With HSE06, we obtain for a neutral aluminum-site vacancy in HAlSO₅ (space group C2/c) (32-atom cell, from the pure elements) (remark: doubtful: it includes the strain energy of another functional's geometry) a formation energy of 14.66 eV.
With LDA, we obtain for an arsenic atom occupying a selenium lattice site (site 2 of 4) in TiMo₃Se₈ (space group P6̄m2) (1 in 24) a density of states within about 0.4 eV of the Fermi level of 0.287 states/eV per atom.
Calculations on AuSnBi (space group P3m1) with PET-OMat-S (machine-learned potential) yield an elastic constant C44 of 12.90 GPa, a Poisson's ratio (Hill average) of 0.419, a longitudinal speed of sound in a polycrystal of 2.222 km/s, a transverse speed of sound in a polycrystal of 0.831 km/s and an elastic Debye temperature of 92.96 K.
With HSE06, we obtain for Cs₂UI₆ (space group P3̄m1) a magnetic moment of 0.22 μB/atom.